Computed values

| Formula | Space group | System | Functional | Remark | WF [eV] |
|---|---|---|---|---|---|
| Zr3Mn2Zn | P4/mmm | (101) surface, 12.1 Å film | PBEsol | - | 3.6 |
| Pt2AuSn4 | - | (0001)-oriented slab, about 9 Å thick (on the ordered crystal's own axes) | WC | - | 4.0 |
| ThNiSi | I41md | (110) facet, 7.1 Å film | MVS | - | 3.5 |
| MgScIr2Ga2 | - | (11-20)-oriented slab, about 9 Å thick, with In for the outermost Ga | HISS | - | 4.3 |
| ThSb | Pm-3m | (110) surface, 8.1 Å film | PBEsol | - | 3.6 |
| Mo2Se3Te | Pm | sheet, 3 layers | LDA | doubtful | 5.4 |
| ScAuIn | P-62m | (10-10) facet, 11.0 Å film | r2SCAN+SOC | - | 4.5 |
| Ti2BN | Cmcm | (100) surface, 6.2 Å film | LDA | - | 3.9 |
| Fe2Ni | Cmcm | (001) surface, 5.1 Å film | PBEsol | - | 4.5 |
| CaRhP | I41md | (100) facet, 8.2 Å film | PBEsol | - | 3.3 |
| TiTaNbRu3 | P4mm | (110) facet, 4.3 Å film | r2SCAN | - | 4.4 |
| V2MoO6 | P42/mnm | (100) facet, 9.3 Å film | v2-sregTM | doubtful | 5.7 |
| NbIr | - | (001)-oriented slab, about 10 Å thick, with Ta for the outermost Nb | rMS-RPBEl | - | 4.1 |
| Ti4GaC2As | P-6m2 | (11-20) facet, 4.6 Å film | HSE06 | - | 3.9 |
| Fe2Co3Ni2 | - | (100)-oriented slab, about 8 Å thick (on the ordered crystal's own axes) | PBEsol | - | 4.3 |
| Zr2MoB6 | P6/mmm | (10-10) facet, 9.3 Å film | PBEsol | - | 4.2 |
| MnSn | P6/mmm | (10-10) surface, 12.3 Å film | PBEsol | - | 4.2 |
| CaCu8As4 | I4/m | (101) facet, 3.6 Å film | HSE06 | - | 4.8 |
| FeB-type ZrSi | - | (110) facet, 8.3 Å film | HSE03 | - | 3.9 |
| Nb8Fe | Fmmm | (010) facet, 14.5 Å film | HSE06 | - | 3.9 |
| RuPt | R-3m | (11-20) facet, 6.8 Å film | r2SCAN | - | 4.9 |
| TaMoN | R3m | (11-20) facet, 7.4 Å film | r2SCAN | - | 3.8 |
| Pt2PdIn4 | R-3m | (10-11) facet, 3.6 Å film | HSE06 | - | 3.9 |
| TiAgAl2 | I-4m2 | (100) facet, 9.7 Å film | HSE12 | - | 4.2 |